Calculated properties

| Compound | Symmetry | Theory | Calculated VBM–CBM gap [eV] |
|---|---|---|---|
| GaInAsN | Pmc21, orthorhombic | r2SCAN | 0.00 |
| InGa2P3 | I-4m2 | HSE06@PBE | 2.02 |